Mg2HgZnSe4(001) (space group I-42m)
functional: r2SCAN
E_surf: 0.55 J/m^2